G0W0@HSE06 run on stannite Cu2SiTe4Zn, start: HSE06 finished: excess of the smallest direct quasiparticle bandgap over the fundamental one in one-shot GW from HSE06 = 0.08 eV